Computed values

1. V2TaNbO8 [Immm]: PBEsol density of electronic states g(E) within roughly 0.4 eV on either side of the Fermi level 0.528 states/eV per atom, spin polarization P close to the Fermi level 85.94 %, maximum local spin moment 1.523 μ_B
2. NbWMo2Se8 [P-6m2], neutral tungsten on the molybdenum site (W_Mo), 36-atom cell: optB88-vdW density of electronic states g(E) within roughly 0.4 eV on either side of the Fermi level 0.241 states/eV per atom
3. FeCo7 [P4/mmm], gold on the cobalt site (Au_Co) (site 2 of 4), 14.3% Au: PBE density of electronic states g(E) within roughly 0.4 eV on either side of the Fermi level 1.157 states/eV per atom, spin polarization P close to the Fermi level -62.88 %, cell spin magnetic moment 12.27 μ_B, maximum local spin moment 2.476 μ_B
4. Sn2SSeTe2 [P3m1]: PBE+D3(BJ) density of electronic states g(E) within roughly 0.4 eV on either side of the Fermi level 0.377 states/eV per atom
5. Fe4Co [I4/m], neutral interstitial oxygen (O_i), 25-atom cell: r²SCAN density of electronic states g(E) within roughly 0.4 eV on either side of the Fermi level 0.438 states/eV per atom, spin polarization P close to the Fermi level -40.88 %, cell spin magnetic moment 63.28 μ_B, maximum local spin moment 2.885 μ_B
6. ordered Ge0.4Sn0.6 [C2/m], neutral germanium on the tin site (Ge_Sn) (next to 3 Ge and 1 Sn), 30-atom cell: PBE density of electronic states g(E) within roughly 0.4 eV on either side of the Fermi level 0.112 states/eV per atom
7. Si2CGe [P3m1], boron on the carbon site (B_C) (site 2 of 2), 12.5% B: GFN1-xTB (tight binding) density of electronic states g(E) within roughly 0.4 eV on either side of the Fermi level 0.090 states/eV per atom
8. PdTa2S3Se3, nanosheet: AM05 density of electronic states g(E) within roughly 0.4 eV on either side of the Fermi level 0.161 states/eV per atom
9. cubic CoSe2 [Pa-3]: r²SCAN density of electronic states g(E) within roughly 0.4 eV on either side of the Fermi level 0.319 states/eV per atom, spin polarization P close to the Fermi level 80.50 %, maximum local spin moment 1.037 μ_B
10. Li2ZrRh4Bi [R-3m], silver on the rhodium site (Ag_Rh) (14-fold site), 6.25% Ag: LDA density of electronic states g(E) within roughly 0.4 eV on either side of the Fermi level 0.364 states/eV per atom
11. 1T-TiSe2, neutral titanium vacancy defect (Vac_Ti), 27-atom cell: PBE+D3(BJ) density of electronic states g(E) within roughly 0.4 eV on either side of the Fermi level 0.398 states/eV per atom
12. Y2Pd2Pb [P4/mbm], neutral palladium on the lead site (Pd_Pb), 30-atom cell: PBEsol density of electronic states g(E) within roughly 0.4 eV on either side of the Fermi level 0.547 states/eV per atom
13. MnTe2 [Pa-3], Bi substituting for Te, 1 in 16: PBEsol (remark: not the ground state) density of electronic states g(E) within roughly 0.4 eV on either side of the Fermi level 0.811 states/eV per atom, spin polarization P close to the Fermi level -34.07 %, cell spin magnetic moment 24.16 μ_B, maximum local spin moment 3.284 μ_B
14. PtAu [P4/mmm]: SCAN (remark: doubtful) density of electronic states g(E) within roughly 0.4 eV on either side of the Fermi level 0.731 states/eV per atom
15. WFe2B3 [Amm2]: PBE density of electronic states g(E) within roughly 0.4 eV on either side of the Fermi level 0.634 states/eV per atom, spin polarization P close to the Fermi level -30.05 %, maximum local spin moment 1.561 μ_B
16. D022 NbPd3 [I4/mmm]: PBEsol density of electronic states g(E) within roughly 0.4 eV on either side of the Fermi level 0.498 states/eV per atom